formula & space group & method & enthalpy of mixing ΔH_mix from the R-3m end members HfS2 and ZrS2 [meV per atom] \\
\hline
HfZr3S8 & R-3m & HSE06+D3 & 0.817 \\